{"compound": "ZrO₂, tetragonal, S.G. P42/nmc, cation sites 6.25% Ga and 6.25% Nb", "system": "stress-free, one quasi-random Zr28Ga2Nb2O64 cell", "method": "r2SCAN+rVV10", "effective coordination number of Ga": 4.0, "mean bond length of Ga [Å]": 1.888, "effective coordination number of Zr": 6.4, "mean bond length of Zr [Å]": 2.140, "effective coordination number of Nb": 5.4, "mean bond length of Nb [Å]": 1.988}
{"compound": "GaN(10-10)-supported Ir_2 cluster (bare support)", "system": "lowest form found, unreacted with the surface", "method": "r2SCAN+rVV10", "remark": "this method missed its lab check", "binding energy per atom against isolated adatoms (positive if bound) [eV]": 1.02, "energy to detach one atom as an isolated adatom [eV]": 2.04, "energy per atom relative to the bulk metal [eV]": 2.78, "binding energy per atom against free atoms (positive if bound) [eV]": 4.80}
{"compound": "gaseous (dimethylamino)silane (SiH3(NMe2))", "system": "Si atom (bonded to 3 H and N), isolated molecule", "method": "r2SCAN ΔSCF on r2SCAN+rVV10 geometries", "core-level Si 2p3/2 binding energy (from the vacuum level, calibrated to one measured line) [eV]": 106.71, "core-level Si 2p3/2 binding-energy shift (relative to Si bonded to 4 H in gaseous SiH4) [eV]": -0.39, "initial-state part of the Si 2p3/2 shift (relative to Si bonded to 4 H in gaseous SiH4) [eV]": -0.10, "final-state (screening) part of the Si 2p3/2 shift (relative to Si bonded to 4 H in gaseous SiH4) [eV]": -0.29}
{"compound": "Si(100)-(2×1), with one H on each dimer atom, then modified (H replaced by F: 5.1 per nm²)", "system": "recoil ejection of F from the surface, kick along the outward normal to the F atom, which has 1 F-Si bond to the surface and is outermost, 1.18 nm² cell at 0 K, one trajectory after a recoil of 6.846 eV", "method": "r2SCAN molecular dynamics", "gain in potential energy (at 6.76 fs) [eV]": 1.61, "gain in potential energy (at 14.92 fs) [eV]": 3.32, "gain in potential energy (at 23.92 fs) [eV]": 4.43, "gain in potential energy (at 35.92 fs) [eV]": 5.24, "gain in potential energy (at 52.42 fs) [eV]": 5.73}
{"compound": "gaseous [BMe2(OH)]2", "method": "PBE0-D3(BJ)", "dipole moment [D]": 3.44, "HOMO energy [eV]": -7.88, "computed HOMO-LUMO gap [eV]": 7.40, "zero-point energy [kJ/mol]": 488.8, "standard entropy at 298 K [J/(mol K)]": 482, "harmonic wavenumber of the strongest infrared band [cm-1]": 3707}
{"compound": "otherwise hydrogen-covered (0001) face of 4H-SiC with bilayer steps", "system": "reaction Al(CH3)3(g) → Al(CH3)2* + CH3* (dissociative adsorption) at two neighbouring atoms of a step's edge (bare C and bare C), 2.62 nm² cell", "method": "rev-vdW-DF2//r2SCAN+rVV10", "remark": "r2SCAN+rVV10 missed its lab check on barriers; a barrierless path may exist; a lower path may exist; a spin crossing wasn't calculated; its electronic state is in doubt", "activation barrier (from the adsorbed state) [eV]": 0.80, "transition-state energy (relative to the separated reactants) [eV]": 0.34, "reverse barrier [eV]": 3.64, "overall barrier (largest rise from any state to a later one) [eV]": 0.80}
{"compound": "gas-phase reaction BiH2(NEt2) → BiH + HNEt2", "method": "transition-state theory on ωB97M-V//PBE0-D3(BJ)", "remark": "not checked against measurements; the products need a change of spin", "log10 of the high-pressure rate constant in s⁻¹ (200 °C)": -2.0, "log10 of the high-pressure rate constant in s⁻¹ (300 °C)": 0.7, "log10 of the high-pressure rate constant in s⁻¹ (400 °C)": 2.5}
{"compound": "alpha-quartz SiO₂", "system": "Pd replacing Si, net spin 2 μB at charge 0 and 1 μB at charge -1, in a metastable form at charge 0", "method": "HSE", "remark": "a lower state was found", "transition level above valence band (0/-1) [eV]": 2.75, "transition level below conduction band (0/-1) [eV]": 5.08}
{"compound": "fully strained (unrelaxed in-plane) epitaxial Pd layer on Pt(110)", "method": "r2SCAN+rVV10", "remark": "this method missed its lab check on wetting; the program warned about an electronic state; the slab's magnetism may be an artefact; this method wrongly makes the bulk metal magnetic", "energy per atom to add monolayer 2 from the unstrained bulk metal [eV]": 0.00, "energy per atom to add monolayer 3 from the unstrained bulk metal [eV]": 0.02}
{"compound": "wurtzite ZnO", "system": "N–vacancy complex (N_O–V_Zn), charge +1, spin 1, about C1 symmetry, nucleus: Zn with 3 O at 1.92 to 1.94 Å and 1 N at 2.16 Å, 2.16 Å from the atom with the most spin", "method": "HSE", "remark": "the isotropic part lacks core polarization", "principal ⁶⁷Zn hyperfine value (smallest in size) [MHz]": 13.0, "principal ⁶⁷Zn hyperfine value (middle in size) [MHz]": 13.5, "principal ⁶⁷Zn hyperfine value (largest in size) [MHz]": 22.5}
{"compound": "an interstitial O2 molecule in amorphous InGaZnO4 of low density (5.53 g/cm³)", "method": "HSE", "remark": "a learned potential made the glass; not checked against measurements, and a related check on crystals missed", "standard deviation over sites beside voids of the transition level (0/-2) [eV]": 0.27, "standard deviation over sites beside voids of the transition level (0/-1) [eV]": 0.40, "standard deviation over sites beside voids of the transition level (-1/-2) [eV]": 0.26}
{"compound": "hydroxylated monoclinic HfO2(-111), with 2.3 terminal OH and 2.3 bridging OH per nm²", "system": "band of the bend of OH bonded to Hf (the higher in wavenumber of 2 such; one mode per cell) at the reacting site after the step O-H* + HfI4 → O-HfI3* + HI, 1.3 nm² cell", "method": "rev-vdW-DF2", "remark": "not checked against measurements; the product may have lower forms", "infrared intensity (per cell, field normal to the surface) [km/mol]": 0.8}
{"compound": "[WO(O₂)₂(OH)(H₂O)]⁻ anion in water", "system": "pentagonal bipyramidal, singlet, ligand bound by 4 O; ligand, in any protonation state: peroxide", "method": "B3LYP-D4/C-PCM with 12 explicit outer waters", "mean bond length from W to the ligand's O [Å]": 1.984, "mean bond length from W to oxo [Å]": 1.717, "mean bond length from W to hydroxide [Å]": 1.963, "mean bond length from W to water [Å]": 2.332, "number of hydrogen bonds donated to the outer waters": 3, "number of hydrogen bonds accepted from the outer waters": 8}
{"compound": "reaction MoH2Cp2(g) + 3 SiH2I2(g) → MoSi2(s) + SiI2(g) + 5 C2H2(g) + 4 H2(g) + 4 I(g)", "method": "ωB97M-V with measured sublimation enthalpies and rev-vdW-DF2's formation energy of the solid", "remark": "this method missed its lab check", "reaction enthalpy at 298 K [eV]": 15.56}
{"compound": "anatase TiO2 with 4 Al for Ti and 2 O vacancies in 12 formula units", "system": "one quasi-random cell, stress-free, space group P1, the ideal anatase cell's axes a ≤ b", "method": "DFT-LDA", "remark": "the same calculation in r2SCAN+rVV10 missed its lab check", "soft-mode frequency along a [cm-1]": 643, "soft-mode frequency along b [cm-1]": 327, "soft-mode frequency along c [cm-1]": 422, "soft-mode share of the ionic permittivity along a": 0.12, "soft-mode share of the ionic permittivity along b": 0.10, "soft-mode share of the ionic permittivity along c": 0.14}
{"compound": "amorphous Al₂O₃ with 7.2 OH/nm²", "system": "reaction Ru(cymene)(chd) → Ru(cymene)* + chd (Ru(cymene)(chd) = (1,3-cyclohexadiene)(p-cymene)ruthenium), 1.11 nm² cell", "method": "HSE06-D3(BJ)//r2SCAN+rVV10", "remark": "not checked against measurements; one patch of a glass that a learned potential made; the adsorbed product is no minimum; the slab has a lower form", "reaction energy (from the separated reactants to the adsorbed products) [eV]": 1.28}
{"compound": "amorphous In-Ga-Zn oxide (In:Ga:Zn = 2:1:2)", "system": "O atom (neighbours In at 2.11 Å (which has 6 O), In at 2.11 Å (6 O), In at 2.14 Å (5 O); 3.44 Å from the defect) at interstitial H (charge -1; as H on metal; nearest metals In at 1.9 Å, In at 2.0 Å, Zn at 3.1 Å, Zn at 3.2 Å and In at 3.3 Å)", "method": "LAK ΔSCF on r2SCAN geometries", "remark": "not checked against measurements; a learned potential made the glass; the structure isn't a minimum in HSE06; usually not the lowest form at this charge; without the cell's charged background, about 0.2 eV higher per unit of positive charge", "core-level O 1s binding-energy shift (relative to its element's mean in the defect-free film) [eV]": -0.67}
{"compound": "rs-GaN with 50 cation% Sc", "system": "stress-free, one quasi-random Ga24Sc24N48 cell", "method": "r2SCAN+rVV10", "effective coordination number of Ga": 5.9, "mean bond length of Ga [Å]": 2.153, "effective coordination number of Sc": 6.0, "mean bond length of Sc [Å]": 2.204, "effective coordination number of N": 5.9, "mean bond length of N [Å]": 2.177}
{"compound": "fcc Cu(111) / Al4-terminated Pnma Al3Ni(011) junction", "system": "listed from the bottom up, matched at 20:2 surface cells, strained by up to 2.1%, each crystal's close-packed rows turned from the last one's by 7°", "method": "r²SCAN", "remark": "an idealized interface", "net Bader charge per area of the lower Cu [e/nm²]": -5.0, "net Bader charge per area of the upper Al3Ni [e/nm²]": 5.0}
{"compound": "the reaction CCHCHC* → CHCHC* + C* on Ru(10-11)", "method": "rev-vdW-DF2", "remark": "not checked against measurements", "reaction energy (each species adsorbed separately) [eV]": -0.18}
{"compound": "N(CH₃)₂ on N-precovered Rh(111) (6.0 N/nm²)", "system": "1.01 nm² cell", "method": "r2SCAN+rVV10//rev-vdW-DF2", "remark": "the same calculation in rev-vdW-DF2 missed its lab check on clean surfaces; the layer has a lower arrangement that the search missed; the slab's lower magnetic state isn't used", "formation energy (against CH4(g), NH3(g) and H2(g)) [eV]": 1.70, "change in adsorption energy from the clean surface (positive if weaker) [eV]": 0.52}
{"compound": "SiCl4 adsorbed on hydroxylated bixbyite In2O3(111), with 3.4 bridging OH per nm²", "system": "coverage 0.56 per nm², intact", "method": "ωB97M-V//r2SCAN+rVV10", "remark": "not checked against measurements; partly dissociated, with a bond stretched by over 18%; at best metastable, as a reacted form is lower in r2SCAN+rVV10; a bond of the surface opens", "adsorption energy (negative if bound) [eV]": -1.55}
{"compound": "CF2O adsorbed on Cu(111)", "method": "rev-vdW-DF2", "O-C bond length within the adsorbate [Å]": 1.18, "C-F bond length within the adsorbate [Å]": 1.33}
{"compound": "gas-phase dissociative electron attachment e⁻ + VCl3(OEt) → VCl2(OEt) + Cl⁻", "method": "r2SCAN-D4//ωB97X-D3(BJ)", "remark": "not checked against measurements", "thermochemical threshold energy at 0 K [eV]": 0.00}
{"compound": "amorphous In-Ga-Zn oxide (In:Ga:Zn = 1:3:2)", "system": "O atom (bonded to 1 In and 2 Ga at 1.82 to 2.14 Å) (the lower in coupling of 2 such), defect-free, quenched sample 4", "method": "HSE06 on r2SCAN geometries", "remark": "such values missed their lab check; a learned potential made the glass; the sign means little, as η is near 1", "quadrupole coupling C_Q of ¹⁷O [MHz]": 4.18}
{"compound": "the gas-phase dissociation HtBu-amd⁺ → (CH3)3CNHC(CH2)NC(CH3)3 + H⁺", "system": "parent molecule: N,N'-di-tert-butylacetamidine", "method": "ωB97M-V//ωB97X-D3(BJ)", "remark": "not checked against measurements", "dissociation energy at 0 K [eV]": 10.18}
{"compound": "Ru-substituting Co at the [001] symmetric tilt Σ5 (310) grain boundary in CsCl-type RuAl", "system": "one solute atom per 0.84 nm²", "method": "r²SCAN", "remark": "not checked against measurements", "segregation energy from a substitutional site in bulk RuAl (negative if bound) (most stable site) [eV]": -0.14}
{"compound": "gas-phase dissociative electron attachment e⁻ + nHexNH2 → CH3CH2CH2CH2CH2CH2NH⁻ + H", "system": "parent molecule: hexylamine", "method": "CCSD(T)//ωB97X-D3(BJ)", "remark": "not checked against measurements", "thermochemical threshold energy at 0 K [eV]": 3.49}
{"compound": "Mg–Nb pair (neutral atoms, isolated)", "system": "lowest electronic state found, the interaction energy over the bare nuclei's repulsion", "method": "scalar-relativistic r2SCAN", "remark": "not checked against measurements", "screening function (0.2 Å apart)": 0.261, "screening function (0.25 Å apart)": 0.201, "screening function (0.3 Å apart)": 0.157, "screening function (0.35 Å apart)": 0.126, "screening function (0.4 Å apart)": 0.103, "screening function (0.45 Å apart)": 0.0855}
{"compound": "WI₃ adsorbed on the Si-terminated (112) surface of tetragonal WSi₂", "method": "optB88-vdW//rev-vdW-DF2", "remark": "the same calculation in rev-vdW-DF2 missed its lab check on binding energies", "harmonic free energy of adsorption at 10 Pa (200 °C) [eV]": -4.36, "harmonic free energy of adsorption at 10 Pa (300 °C) [eV]": -4.06, "harmonic free energy of adsorption at 10 Pa (400 °C) [eV]": -3.77}
{"compound": "the reaction H2* + O* → OH* + H* on W(110)", "method": "r2SCAN+rVV10//rev-vdW-DF2", "remark": "not checked against measurements", "reaction energy (each species adsorbed separately) [eV]": 0.20}
{"compound": "He–Al pair (neutral atoms, isolated)", "system": "lowest electronic state found", "method": "scalar-relativistic r2SCAN", "energy of the next electron configuration found above the lowest (0.35 Å apart) [eV]": 0.75, "energy of the next electron configuration found above the lowest (0.4 Å apart) [eV]": 0.27, "energy of the next electron configuration found above the lowest (0.45 Å apart) [eV]": 0.26, "energy of the next electron configuration found above the lowest (0.5 Å apart) [eV]": 0.66, "energy of the next electron configuration found above the lowest (2.2 Å apart) [eV]": 0.81, "energy of the next electron configuration found above the lowest (2.4 Å apart) [eV]": 0.55}